beta-Si3N4, Se atom occupying a N lattice site (SeN), 3-fold Si-coordinated N site, mean distance 1.73 Å, total magnetic moment 1 μB for q = 0 and 0 μB for q = -1 by HISS (remark: one charge is never the lowest (negative U); this method missed its lab check) -> (0/-1) level relative to the valence band maximum 4.28 eV, (0/-1) level's depth below the conduction band minimum 2.35 eV